First-principles data

HSE predicts that a dangling bond on a Si atom bonded to three N, with F added, near the interface of Si3N4 on GaN(1-100) (5.0 angstroms inside the Si3N4 (amorphous) from interface 2) (remark: one site in one model; the site was built around H, so may be tight; a lower structure may be missing; not checked against measurements) has a binding energy of F relative to an interstitial F 4.7 Å into the amorphous Si3N4, EF at the valence-band maximum of GaN (positive = bound) of 2.07 eV, a F binding energy (positive if bound) relative to interstitial F 4.7 Å into amorphous Si3N4, Fermi level at mid-gap of GaN of 2.07 eV and an Eb,F (positive if bound) w.r.t. interstitial F 4.7 Å into amorphous Si3N4 at EF = EC(GaN) of 2.07 eV.